Simulation summary

Crystal & Method & Remark & Electronic reaction energy [eV] & Reaction free energy with each gas at 1 bar (200 °C) [eV] & Reaction free energy with each gas at 1 bar (300 °C) [eV] & Reaction free energy with each gas at 1 bar (400 °C) [eV] \\
\hline
reaction 2 MoOCl3(g) + Si2H6(g) → Mo(s) + MoO2Cl2(g) + 2 SiCl2(g) + 3 H2(g) & RPBE//rev-vdW-DF2 & this method missed its lab check, putting depositions too far uphill & 0.26 & -1.41 & -1.72 & -2.03 \\
gas-to-solid reaction forming one Ru(s) from RuF₅(g) and 5/2 H₂O(g), with 5/4 O₂(g) and 5 HF(g) as by-products & rev-vdW-DF2 & this method missed its lab check, putting depositions too far uphill & 1.67 & -0.10 & -0.43 & -0.77 \\